First-principles data

monoclinic Sr₆SeTe₃S₂ (space group C2) by PET-MAD-S 1.6 (machine-learned potential) -> bulk elastic modulus 41 GPa